formula	space group	system	functional	mean atomic volume [Å^3/atom]
cubic TiNi₂	Fd3̄m	+0.8% [001] uniaxial strain	DFT-PBEsol	12.1
orthorhombic W₂IrNi	Pmmm	-	PET-OMat-S (machine-learned potential)	14.4